DFT results

single Au adatom at an A step (with a square microfacet) of Co(0001) | RPBE (remark: the same calculation in r2SCAN+rVV10 missed its lab check on barriers) | diffusion barrier for hops on the terrace above the step: 0.078 eV | activation energy for adatom hopping along the foot of the step: 0.233 eV | step-descent barrier by hopping, from the upper step edge: 0.312 eV | additional step-edge barrier for hopping down, taken as descent saddle energy minus terrace saddle energy: 0.105 eV | E_ex for descent of the step (from the upper edge): 0.598 eV | Ehrlich–Schwöbel barrier via atomic exchange (saddle-point energy at the step minus that on the terrace): 0.391 eV
one adsorbed Ir atom at a B-type step (triangular microfacet) of Ir(111) with an alternating Ir–Sn step edge | DFT-PBEsol (remark: the same calculation in r2SCAN+rVV10 missed its lab check on barriers; the adatom is metastable, as it's lower once it enters or rearranges the surface; the added element's arrangement is assumed) | diffusion barrier for hops on the terrace above the step: 0.321 eV | activation energy for adatom hopping along the foot of the step: 0.902 eV | step-descent barrier by hopping, from the upper step edge: 0.992 eV | additional step-edge barrier for hopping down, taken as descent saddle energy minus terrace saddle energy: 0.599 eV | E_ex for descent of the step (from the upper edge): 0.310 eV | Ehrlich–Schwöbel barrier via atomic exchange (saddle-point energy at the step minus that on the terrace): -0.083 eV
Cu monomer at a close-packed step on Rh(100) | RPBE (remark: the same calculation in r2SCAN+rVV10 missed its lab check on barriers) | diffusion barrier for hops on the terrace above the step: 0.551 eV | activation energy for adatom hopping along the foot of the step: 0.427 eV | step-descent barrier by hopping, from the upper step edge: 0.733 eV | additional step-edge barrier for hopping down, taken as descent saddle energy minus terrace saddle energy: 0.210 eV | E_ex for descent of the step (from the upper edge): 1.259 eV | Ehrlich–Schwöbel barrier via atomic exchange (saddle-point energy at the step minus that on the terrace): 0.736 eV
Ag monomer at a close-packed step on W(110) | RPBE (remark: the same calculation in r2SCAN+rVV10 missed its lab check on barriers) | diffusion barrier for hops on the terrace above the step: 0.148 eV | activation energy for adatom hopping along the foot of the step: 0.182 eV | step-descent barrier by hopping, from the upper step edge: 0.276 eV | additional step-edge barrier for hopping down, taken as descent saddle energy minus terrace saddle energy: 0.159 eV
Ti monomer at a close-packed step on Mo(110) | RPBE (remark: the same calculation in r2SCAN+rVV10 missed its lab check on barriers) | diffusion barrier for hops on the terrace above the step: 0.336 eV | activation energy for adatom hopping along the foot of the step: 0.450 eV | step-descent barrier by hopping, from the upper step edge: 1.249 eV | additional step-edge barrier for hopping down, taken as descent saddle energy minus terrace saddle energy: 1.242 eV | E_ex for descent of the step (from the upper edge): 0.817 eV | Ehrlich–Schwöbel barrier via atomic exchange (saddle-point energy at the step minus that on the terrace): 0.810 eV
single Cu adatom at an Ag-substituted A-type step of Cu(111), with every second edge atom replaced by Ag | RPBE (remark: the same calculation in r2SCAN+rVV10 missed its lab check on barriers; the added element's arrangement is assumed) | diffusion barrier for hops on the terrace above the step: 0.057 eV | activation energy for adatom hopping along the foot of the step: 0.249 eV | step-descent barrier by hopping, from the upper step edge: 0.625 eV | additional step-edge barrier for hopping down, taken as descent saddle energy minus terrace saddle energy: 0.499 eV | E_ex for descent of the step (from the upper edge): 0.288 eV | Ehrlich–Schwöbel barrier via atomic exchange (saddle-point energy at the step minus that on the terrace): 0.162 eV
lone Pt adatom at a B-type step edge on the Pt(111) surface | RPBE (remark: the same calculation in r2SCAN+rVV10 missed its lab check on barriers; the program warned about an electronic state) | diffusion barrier for hops on the terrace above the step: 0.268 eV | activation energy for adatom hopping along the foot of the step: 0.613 eV | step-descent barrier by hopping, from the upper step edge: 0.596 eV | E_ex for descent of the step (from the upper edge): 0.750 eV | Ehrlich–Schwöbel barrier via atomic exchange (saddle-point energy at the step minus that on the terrace): 0.224 eV
a single Rh adatom at a close-packed step of Ta(110) | r2SCAN+rVV10 (remark: this method missed its lab check on barriers; the program warned about an electronic state; the slab's magnetism may be an artefact) | diffusion barrier for hops on the terrace above the step: 0.634 eV | step-descent barrier by hopping, from the upper step edge: 1.611 eV | additional step-edge barrier for hopping down, taken as descent saddle energy minus terrace saddle energy: 1.015 eV | E_ex for descent of the step (from the upper edge): 0.907 eV | Ehrlich–Schwöbel barrier via atomic exchange (saddle-point energy at the step minus that on the terrace): 0.311 eV